thortveitite (Sc₂Si₂O₇) [C2/m, No. 12], point defect Zn_Sc, 1 of 6 replaced
functional: r2SCAN
net spin moment of the cell: 1 μB
largest spin moment on one atom: 0.158 μB

Cu2HgBr3I [P1], Se substituting for I, 1 in 5
functional: r2SCAN
net spin moment of the cell: 0.923 μB
largest spin moment on one atom: 0.184 μB

Ru₂As₃P [Pm, No. 6], point defect Co_Ru (next to 5 As and 1 P), 1 of 8 replaced
functional: r2SCAN
net spin moment of the cell: 1 μB
largest spin moment on one atom: 0.896 μB

Mg3Se2Te [Cc], Sb substituting for Te, 1 in 8
functional: PBEsol
net spin moment of the cell: 1 μB
largest spin moment on one atom: 0.314 μB

HInO₂ [P2₁3, No. 198], point defect Pb_In, 1 of 8 replaced
functional: r2SCAN
net spin moment of the cell: 0.969 μB
largest spin moment on one atom: 0.185 μB

ScIn₂AlO₆ [C2/m, No. 12], point defect Mn_Sc, 1 of 4 replaced
functional: optB86b-vdW+U
net spin moment of the cell: 4 μB
largest spin moment on one atom: 3.858 μB

InGa₂Al₂P₅ [Cm, No. 8], point defect V_P× (next to 1 Al, 1 Ga and 2 In), 30 atoms/cell
functional: r²SCAN+D4
net spin moment of the cell: 1 μB
largest spin moment on one atom: 0.174 μB

Co₃Pd [P4/mmm, No. 123], point defect Oᵢ×, 32 atoms/cell
functional: HISS
remark: doubtful: the cells may be in different spin or electronic states, so their differences needn't come from the stated change
net spin moment of the cell: 47.61 μB
largest spin moment on one atom: 2.228 μB

ScCuZrSe₄ [Imma, No. 74], point defect V_Se× (next to 1 Cu, 2 Sc and 1 Zr), 28 atoms/cell
functional: GAM
remark: doubtful
net spin moment of the cell: 0.423 μB
largest spin moment on one atom: 0.098 μB

CaGeO3 wollastonite [P-1], Pt substituting for Ge (site 2 of 3), 1 in 6
functional: r²SCAN+rVV10
net spin moment of the cell: 2 μB
largest spin moment on one atom: 0.698 μB

MgMoF6 [C2/m], S substituting for F (site 1 of 2), 1 in 24
functional: EV93
remark: doubtful
net spin moment of the cell: 5.002 μB
largest spin moment on one atom: 1.762 μB

K₅H₄F [Immm, No. 71], point defect O_F, 1 of 5 replaced
functional: r²SCAN+D3(BJ)
net spin moment of the cell: 1 μB
largest spin moment on one atom: 0.923 μB

CsSiTe₃ [Cc, No. 9], point defect P_Si (site 1 of 2), 1 of 8 replaced
functional: PBEsol
remark: doubtful
net spin moment of the cell: 0.329 μB
largest spin moment on one atom: 0.045 μB

rock-salt BaO [Fm-3m], As substituting for O, 1 in 16
functional: vdW-DF-cx
net spin moment of the cell: 0.999 μB
largest spin moment on one atom: 0.297 μB

HfMoFe₄ [F4̄3m, No. 216], point defect Sc_Hf, 1 of 4 replaced
functional: optB88-vdW
remark: doubtful
net spin moment of the cell: 24.04 μB

ilmenite-type ZnGeO₃, point defect Na_Ge, 1 of 8 replaced
functional: PBEsol
net spin moment of the cell: 3 μB
largest spin moment on one atom: 0.300 μB

K2AcLaS4 [P2/m], Zr substituting for La, 1 in 4
functional: r2SCAN
net spin moment of the cell: 1 μB
largest spin moment on one atom: 0.508 μB

beta-GaS [P6₃/mmc, No. 194], point defect Pb_S, 1 of 16 replaced
functional: r2SCAN
remark: doubtful: the moment doesn't fit the electron count, so bands are partly filled on this k-mesh
net spin moment of the cell: 0.625 μB
largest spin moment on one atom: 0.218 μB

MgCd5Se4Te2 [P3m1], Bi substituting for Se (site 3 of 4), 1 in 12
functional: PBEsol
remark: doubtful
net spin moment of the cell: 0.283 μB
largest spin moment on one atom: 0.062 μB

Mg₂WO₅ [Cmcm, No. 63], point defect F_O (3-fold site), 1 of 30 replaced
functional: PBEsol
net spin moment of the cell: 1 μB
largest spin moment on one atom: 0.307 μB

InGa₆P₅As₂ [R3m, No. 160], point defect V_Ga× (site 3 of 6), 42 atoms/cell
functional: LDA
remark: doubtful
net spin moment of the cell: 0.001 μB
largest spin moment on one atom: 0.000 μB

ZrRuFeSn [F-43m], neutral Fe-on-Sn antisite, 32-atom cell
functional: r2SCAN
remark: doubtful: the moment doesn't fit the electron count, so bands are partly filled on this k-mesh
net spin moment of the cell: 4.918 μB
largest spin moment on one atom: 3.374 μB

Mg₂ScSbO₆ [R3, No. 146], point defect V_Sb×, 40 atoms/cell
functional: optB88-vdW
net spin moment of the cell: 5.001 μB
largest spin moment on one atom: 0.588 μB

LuF₃ [Pm3̄m, No. 221], point defect Ca_Lu, 1 of 8 replaced
functional: PBEsol
net spin moment of the cell: 0.959 μB
largest spin moment on one atom: 0.106 μB